Task: estimate the DFT (LDA) result for trigonal W$_{2}$SnS$_{6}$ (No. 156).
Answer: computed energy band gap 0.00 eV

Task: estimate the hybrid DFT (HSE06) result for L12 TiRh$_{3}$ ((110) in-plane biaxial strain of +3.6%).
Answer: computed energy band gap 0.00 eV
In experiments on unstrained TiRh3 (Pm-3m), the band gap is 0 eV (a metal, no gap).

Task: estimate the DFT-PBEsol result for hexagonal VRh$_{3}$ (No. 194).
Answer: computed energy band gap 0.00 eV

Q: What does GW (G0W0 from PBE) give for triclinic C$_{18}$H$_{10}$Cl$_{2}$ (No. 2) (under 2 GPa)?
A: The computed energy band gap is 2.28 eV.

Q: What does r²SCAN50 give for BaTl2MoWO8 (R3m)?
A: The computed energy band gap is 7.67 eV.

Task: estimate the DFT (r2SCAN) result for orthorhombic CaIrPd (No. 74).
Answer: computed energy band gap 0.00 eV

Q: What does rMS-RPBEl give for tetragonal ZrTaFe$_{2}$Ir$_{2}$Ga$_{2}$ (No. 115)?
A: The computed energy band gap is 0.00 eV.

Task: estimate the hybrid DFT (HSE06) result for monoclinic AuAg$_{2}$Te$_{2}$ (No. 12) ((010) in-plane biaxial strain of -1.2%).
Answer: computed energy band gap 0.00 eV

Q: What does vdW-DF-cx give for tetragonal Zn$_{2}$InSb$_{2}$ (No. 139) ((110) in-plane biaxial strain of +2.4%, no out-of-plane cell relaxation)?
A: The computed energy band gap is 0.00 eV.

Task: estimate the DFT-PBEsol result for monoclinic FeSbTe (No. 14) ([100] axis strained uniaxially by +2.25%).
Answer: computed energy band gap 0.30 eV

Task: estimate the DFT-PBEsol result for monoclinic VPt$_{4}$ (No. 12).
Answer: computed energy band gap 0.00 eV

Q: What does MS2 give for tetragonal CSi$_{7}$ (No. 115) (remark: doubtful: so small a gap may close between the k-points)?
A: The computed energy band gap is 0.07 eV.

Q: What does DFT-PBEsol give for Ag3Sn (P63/mmc) (+0.8% biaxial strain in the (10-10) plane)?
A: The computed energy band gap is 0.00 eV.
As measured, unstrained Ag3Sn (Pmmn) has a band gap of 0 eV (a metal, no gap).

Q: What does EV93 give for tetragonal Sc$_{5}$P$_{4}$S (No. 139)?
A: The computed energy band gap is 0.00 eV.

Q: What does GW (G0W0 from r²SCAN) give for tetragonal K$_{2}$TeBrCl$_{5}$ (No. 107) ([100] axis strained uniaxially by -1.2%)?
A: The computed energy band gap is 3.98 eV.

Q: What does DFT-PBEsol give for Y2Ti2Rh3 (R-3m) (on the lattice of Y2Hf2Rh3)?
A: The computed energy band gap is 0.00 eV.

Q: What does DFT (r2SCAN) give for orthorhombic PbNb$_{6}$O$_{16}$ (No. 38)?
A: The computed energy band gap is 2.10 eV.

Task: estimate the hybrid DFT (HSE06) result for hexagonal HfZrN$_{2}$ (No. 187).
Answer: computed energy band gap 0.00 eV

Task: estimate the GW (G0W0 from HSE06) result for perovskite MnTiO$_{3}$ (remark: not the ground state).
Answer: computed energy band gap 3.03 eV

Task: estimate the r²SCAN0 result for triclinic C$_{10}$H$_{14}$O$_{4}$Pt (No. 2) ((001) in-plane biaxial strain of -1%).
Answer: computed energy band gap 4.46 eV

Q: What does hybrid DFT (HSE06) give for chalcopyrite CdSnP$_{2}$ ((001) in-plane biaxial strain of -3%)?
A: The computed energy band gap is 1.29 eV.
Measurements on unstrained CdSnP2 (I-42d) find a band gap of 1.23 eV (77 K, direct, A transition, photoluminescence).

Q: What does r²SCAN+D3(BJ) give for monoclinic W$_{4}$Se$_{5}$Te$_{3}$ (No. 8) ([010] axis strained uniaxially by +2.4%)?
A: The computed energy band gap is 0.91 eV.

Q: What does DFT (LDA) give for In3GaS4 (Cm) (+2% biaxial strain in the (100) plane)?
A: The computed energy band gap is 0.30 eV.

Task: estimate the hybrid DFT (HSE06) result for rhombohedral InGa$_{3}$Al$_{3}$As$_{7}$ (No. 160) (fixed InGa$_{3}$Al$_{3}$P$_{7}$ cell).
Answer: computed energy band gap 1.41 eV